[transition-state theory on HSE06-D3(BJ)//r²SCAN+rVV10] amorphous Al2O3 with 7.2 OH per nm², MoOCl4 adsorbed on a full inhibitor layer of acetic acid (bound by AcOH + OH* → C2H3O2* + H2O; 5.4 per nm²), less one molecule per cell,, 1.11 nm² cell (remark: not checked against measurements; one patch of a glass that a learned potential made; the reference layer relaxed to a lower form; the slab has a lower form; with estimated vibrations): molecular desorption activation energy from the local Arrhenius slope at 400 °C = 1.03 eV, log10 k_des (k_des in s⁻¹) for desorption of the intact molecule at 250 °C = 6.7, log10 k_des (k_des in s⁻¹) for desorption of the intact molecule at 400 °C = 9.0, log10 k_des (k_des in s⁻¹) for desorption of the intact molecule at 550 °C = 10.4
[transition-state theory on rev-vdW-DF2//r²SCAN+rVV10] SiOCH, modeled as methylated amorphous SiO2 with 2.8 Si-CH3 and 1.4 OH per nm², HfCl4 adsorbed, 1.45 nm² cell (remark: not checked against measurements; one patch of a glass that a learned potential made; the slab may have a lower form): molecular desorption activation energy from the local Arrhenius slope at 250 °C = 0.70 eV, log10 k_des (k_des in s⁻¹) for desorption of the intact molecule at 150 °C = 8.4, log10 k_des (k_des in s⁻¹) for desorption of the intact molecule at 250 °C = 10.0, log10 k_des (k_des in s⁻¹) for desorption of the intact molecule at 350 °C = 11.1, log10 k_des (k_des in s⁻¹) for desorption of the intact molecule at 450 °C = 11.8
[transition-state theory on optB88-vdW//r²SCAN+rVV10] a-Si3N4 slab terminated by NH2 (4.3 nm⁻²) and NH (4.3 nm⁻²), H2O adsorbed on a full inhibitor layer of HCOOH (bound by HCOOH + NH2* → CHO2* + NH3; 4.3 per nm²), 1.16 nm² cell (remark: r2SCAN+rVV10 missed its lab check on layers' densities and losses; one patch of a glass that a learned potential made; the slab has a lower form): molecular desorption activation energy from the local Arrhenius slope at 250 °C = 0.39 eV, log10 k_des (k_des in s⁻¹) for desorption of the intact molecule at 150 °C = 10.9, log10 k_des (k_des in s⁻¹) for desorption of the intact molecule at 250 °C = 11.8, log10 k_des (k_des in s⁻¹) for desorption of the intact molecule at 350 °C = 12.4, log10 k_des (k_des in s⁻¹) for desorption of the intact molecule at 450 °C = 12.8
[transition-state theory on r²SCAN+rVV10] Mo (110), bare, Mo(CO)6 adsorbed on a full inhibitor layer of 1,2,4-triazole (bound by triazole → C2H3N3*; 2.6 per nm²), 1.54 nm² cell (remark: not checked against measurements; with estimated vibrations): molecular desorption activation energy from the local Arrhenius slope at 250 °C = 0.52 eV, log10(ν_des / s⁻¹) for desorption of the intact molecule at 250 °C = 16.4, log10 k_des (k_des in s⁻¹) for desorption of the intact molecule at 150 °C = 10.2, log10 k_des (k_des in s⁻¹) for desorption of the intact molecule at 250 °C = 11.4, log10 k_des (k_des in s⁻¹) for desorption of the intact molecule at 350 °C = 12.2
[transition-state theory on r²SCAN+rVV10] bare Ru(0001), (cyclopentadienyl)tris(dimethylamido)hafnium adsorbed on a full inhibitor layer of trimethylamine (bound by NMe3 → C3H8N* + ½ H2; 3.2 per nm²), less one molecule per cell,, 1.57 nm² cell (remark: not checked against measurements; with estimated vibrations): molecular desorption activation energy from the local Arrhenius slope at 250 °C = 0.96 eV, log10(ν_des / s⁻¹) for desorption of the intact molecule at 250 °C = 19.1, log10 k_des (k_des in s⁻¹) for desorption of the intact molecule at 150 °C = 7.6, log10 k_des (k_des in s⁻¹) for desorption of the intact molecule at 250 °C = 9.9, log10 k_des (k_des in s⁻¹) for desorption of the intact molecule at 350 °C = 11.3
[transition-state theory on r²SCAN+rVV10] bare W(110), C6H6 adsorbed, 1.13 nm² cell: molecular desorption activation energy from the local Arrhenius slope at 250 °C = 2.96 eV, log10(ν_des / s⁻¹) for desorption of the intact molecule at 250 °C = 17.4, log10 k_des (k_des in s⁻¹) for desorption of the intact molecule at 150 °C = -17.9, log10 k_des (k_des in s⁻¹) for desorption of the intact molecule at 250 °C = -11.1, log10 k_des (k_des in s⁻¹) for desorption of the intact molecule at 350 °C = -6.6, log10 k_des (k_des in s⁻¹) for desorption of the intact molecule at 450 °C = -3.3
[transition-state theory on ωB97M-V//r²SCAN+rVV10] hydroxylated m-ZrO2(-111) with 4.5 × 10¹⁴ bridging OH/cm², H2O adsorbed on a full inhibitor layer of acetic acid (bound by AcOH + OH* → C2H3O2* + H2O; 4.5 per nm²), 1.33 nm² cell (remark: r2SCAN+rVV10 missed its lab check on layers' densities and losses): molecular desorption activation energy from the local Arrhenius slope at 250 °C = 1.13 eV, log10 k_des (k_des in s⁻¹) for desorption of the intact molecule at 150 °C = 3.0, log10 k_des (k_des in s⁻¹) for desorption of the intact molecule at 250 °C = 5.6, log10 k_des (k_des in s⁻¹) for desorption of the intact molecule at 350 °C = 7.3, log10 k_des (k_des in s⁻¹) for desorption of the intact molecule at 450 °C = 8.5
[transition-state theory on rev-vdW-DF2//r²SCAN+rVV10] clean TiN (100) facet, tricarbonyl(trimethylenemethane)ruthenium adsorbed, 1.16 nm² cell (remark: not checked against measurements): molecular desorption activation energy from the local Arrhenius slope at 250 °C = 0.98 eV, log10 k_des (k_des in s⁻¹) for desorption of the intact molecule at 150 °C = 7.6, log10 k_des (k_des in s⁻¹) for desorption of the intact molecule at 250 °C = 9.9, log10 k_des (k_des in s⁻¹) for desorption of the intact molecule at 350 °C = 11.4, log10 k_des (k_des in s⁻¹) for desorption of the intact molecule at 450 °C = 12.4
[transition-state theory on optB88-vdW//r²SCAN+rVV10] a-WO3 surface (4.1 OH nm⁻²) representing the native oxide of tungsten, tetrakis(dimethylamido)hafnium adsorbed on a full inhibitor layer of acetic acid (bound by AcOH + OH* → C2H3O2* + H2O; 3.4 per nm²), 1.46 nm² cell (remark: not checked against measurements; may be too low, as electrons probably enter the slab's coarsely sampled conduction band; one patch of a glass that a learned potential made; with estimated vibrations): molecular desorption activation energy from the local Arrhenius slope at 250 °C = 1.56 eV, log10 k_des (k_des in s⁻¹) for desorption of the intact molecule at 150 °C = 4.0, log10 k_des (k_des in s⁻¹) for desorption of the intact molecule at 250 °C = 7.5, log10 k_des (k_des in s⁻¹) for desorption of the intact molecule at 350 °C = 10.0